Simulation summary

LaRhNiP2 (lanthanum rhodium nickel phosphide) (#67), Ni-site Co, 1 in 6
functional: r2SCAN meta-GGA
DOS near EF (about ±0.4 eV): 0.448 states/eV per atom

CaRh6As4 (calcium rhodium arsenide) (#187), As-site P (9-fold site), 1 in 12
functional: MS0
remark: doubtful: it includes the strain energy of another functional's geometry
substitutional energy: -0.29 eV

Ta2NiSi2 (tantalum nickel silicide) (#12), (100)-oriented surface, 8.3 Å film
functional: DFT-LDA
WF: 4.67 eV

TaCo8 (I4/mmm)
functional: DFT (PBEsol)
DOS near EF (about ±0.4 eV): 1.168 states/eV per atom
spin polarisation of the electronic states near the Fermi level: -52.24 %
largest on-site spin moment: 1.381 μB

Ba2CuP2O8, (001) film, about 13 Å thick, with S for the outermost O
functional: HSE06 hybrid DFT
VBM depth below vacuum: 7.15 eV

HfS2 (R-3m), sheet, 3 layers
functional: rVV10
CBM depth below vacuum: 5.35 eV

Zr2Cu2GeSiSb2 (P-4m2), neutral Cu-on-Si antisite, 32-atom cell, from the pure elements
functional: BEEF-vdW
remark: doubtful: it includes the strain energy of another functional's geometry
E_form: 0.70 eV

Nb2IrPdSi2 (niobium iridium palladium silicide) (#26), (010)-oriented surface, 14.6 Å film
functional: DFT (PBEsol)
specific surface energy: 2.96 J/m^2

Mo-Ru-Al compound Mo2RuAl5 (#123), neutral Ru monovacancy, 32-atom cell
functional: HSE12s
DOS near EF (about ±0.4 eV): 0.477 states/eV per atom

V3Te2 (I4/mmm), neutral V vacancy (9-fold site), 25-atom cell
functional: r2SCAN meta-GGA
DOS near EF (about ±0.4 eV): 0.728 states/eV per atom

CuHfNS (11-20) (#166), 9.0 Å film
functional: r2SCAN meta-GGA
specific surface energy: 1.13 J/m^2

Gd2CoAl4Ge2 (gadolinium cobalt aluminum germanide) (#139), (100)-oriented surface, 4.1 Å film
functional: r2SCAN+SOC
total magnetic moment per atom: 1.84 Bohr magnetons per atom

TiSTe (#166)
functional: rVV10
E_form: -1.06 eV/atom

VGaO3 (vanadium gallium oxide) (#194), (10-10)-oriented surface, 5.5 Å film
functional: HSE06 hybrid DFT
VBM depth below vacuum: 6.17 eV

Hf2RhZn, (110) film, about 9 Å thick, with Ir for the outermost Rh
functional: DFT (PBEsol)
DOS near EF (about ±0.2 eV): 0.785 states/eV per atom

MgTiCuIn (P4mm)
functional: BEEF-vdW
remark: doubtful: it includes the strain energy of another functional's geometry
E_form: -0.06 eV/atom

ZrNb2MoS8 (zirconium niobium molybdenum sulfide) (#156)
functional: HISS
largest on-site spin moment: 0.652 μB

W-Ag-Cu-Al compound W2Ag2CuAl3 (#99), W-site vanadium (next to 4 Ag, 4 Al and 4 Cu), 1 in 8
functional: DFT (PBEsol)
substitutional energy: -0.76 eV

Np-Rh-In compound Np2Rh2In (#127), (100)-oriented surface, 11.2 Å film
functional: DFT (PBEsol)
WF: 3.34 eV

In2Au6SnSb (Pmm2)
functional: DFT (PBEsol)
DOS near EF (about ±0.4 eV): 0.369 states/eV per atom

CaFeO2Cl (C2/m), (100) surface, 14.1 Å film
functional: DFT (PBEsol)
remark: not the ground state
WF: 4.91 eV

Cs2TlMnCl6 (Fm-3m), neutral Cl vacancy, 40-atom cell, from the pure elements
functional: DFT-LDA
remark: doubtful: it includes the strain energy of another functional's geometry
E_form: 1.66 eV

La-Au-Ga compound LaAuGa2 (#166), Ga-site Ge, 1 in 16
functional: HSE06 hybrid DFT
DOS near EF (about ±0.4 eV): 0.363 states/eV per atom

titanium nitride, Ti-site Re, 1 in 16
functional: vdW-DF-cx
DOS near EF (about ±0.4 eV): 0.444 states/eV per atom

Ca-Ag compound Ca2Ag (#139), (100)-oriented surface, 3.7 Å film
functional: HSE06 hybrid DFT
calculated band gap Eg: 0.00 eV

Sr3CaZn4 (P4/mmm)
functional: r2SCAN meta-GGA
DOS near EF (about ±0.4 eV): 0.680 states/eV per atom

Fe3Pt5 (C2/c), Al substituting for Fe (next to 4 Fe and 8 Pt), 1 in 12
functional: r2SCAN meta-GGA
a-axis length: 10.44 Å
lattice parameter b: 9.524 Å
unit cell dimension c: 5.213 Å
average bond length at the dopant site (12 nearest neighbors): 2.701 Å
volume change per atom: 0.161 %

ilmenite CdSnO3 (R-3)
functional: HSE06 hybrid DFT
calculated widest band gap in the vicinity of the Fermi level: 2.743 eV
calculated E_LUMO − E_HOMO: 2.743 eV
experiment: band gap 3.07 eV (ilmenite)

NaGeBiTe3 (#156), neutral Bi monovacancy, 24-atom cell
functional: TPSSh
remark: doubtful
net spin magnetisation per cell: 1 μB

ferric oxide, (100) thin film, about 10 Å thick, with Co for the outermost Fe
functional: DFT (PBEsol)
total magnetic moment per atom: 0.53 Bohr magnetons per atom

Ga2Al4P3As3 (Cm)
functional: r2SCAN+D3(BJ)-ATM
calculated widest band gap in the vicinity of the Fermi level: 1.639 eV
calculated E_LUMO − E_HOMO: 1.639 eV

chalcopyrite ZnGeSb2 (I-42d), Te substituting for Sb, 1 in 16
functional: SOGGA11
calculated E_LUMO − E_HOMO: 0.000 eV